Calculated properties

Task: estimate the PBEsol result for Sn3Si2Ge2C3 (Cm, no. 8) (remark: doubtful).
Answer: excess enthalpy over a mechanical mixture of Cm Sn3Si4C3 and Cm Sn3Ge4C3 21.10 meV/atom